DFT results

MgZnSi2O6 (C2/c, monoclinic) by DFT (r2SCAN) → calculated band gap 4.73 eV
CdZn3Te4 (Cm) by hybrid DFT (HSE06) → calculated band gap 1.88 eV
Ba2TaRhSe6 (P-3m1), start: r²SCAN by GW (G0W0@r²SCAN) → calculated band gap 1.19 eV
K3AgTe2 (R-3c, rhombohedral) by hybrid DFT (HSE06) → calculated band gap 2.78 eV
BaSr2UO6 (Pc, monoclinic) by DFT (r2SCAN) → calculated band gap 2.52 eV
KSi3AsSe5 (Cm, monoclinic) by DFT (r2SCAN) → calculated band gap 1.79 eV
ordered Cd0.5Zn0.5Te (P-4m2, tetragonal) by HSEsol → calculated band gap 1.75 eV
LiCrBO3 (P-1, triclinic) by r²SCAN+U → calculated band gap 2.07 eV